amorphous In-Ga-Zn-O (In:Ga:Zn = 10:1:1), O atom (bonded to 4 In at 2.11 to 2.31 Å), non-defective cell, melt-quench realization 1 | r2SCAN with semicore states (remark: such values missed their lab check; a learned potential made the glass) | quadrupole coupling C_Q of ¹⁷O: 1.82 MHz
amorphous In-Ga-Zn-O (In:Ga:Zn = 3:1:1), O atom (bonded to 1 In, 2 Ga and 1 Zn; to 2 Ga and 1 Zn without the defect; 2.73 Å from the defect) at an O vacancy holding one H (charge -1; as H on metal; the missing O was bonded to 2 In and 1 Ga; nearest metals Ga at 1.9 Å, In at 2.2 Å, In at 2.5 Å, In at 3.5 Å and In at 3.7 Å) | LAK on r2SCAN geometries (remark: such values missed their lab check; a learned potential made the glass; it may ionize in a larger cell; metals trap two of the electrons, and in HSE06 such forms are almost never as stable as charge +1; the sign means little, as η is near 1) | quadrupole coupling C_Q of ¹⁷O: -1.18 MHz
amorphous In-Ga-Zn-O (In:Ga:Zn = 1:3:2), O atom (bonded to 2 Ga and 1 Zn at 1.83 to 1.95 Å), non-defective cell, melt-quench realization 2 | LAK on r2SCAN geometries (remark: such values missed their lab check; a learned potential made the glass) | quadrupole coupling C_Q of ¹⁷O: 4.82 MHz
amorphous In-Ga-Zn-O (In:Ga:Zn = 5:1:6), O atom (bonded to 2 In and 1 Ga at 1.83 to 2.19 Å), non-defective cell, melt-quench realization 2 | r2SCAN (remark: such values missed their lab check; a learned potential made the glass) | quadrupole coupling C_Q of ¹⁷O: 4.65 MHz | field-gradient asymmetry η: 0.68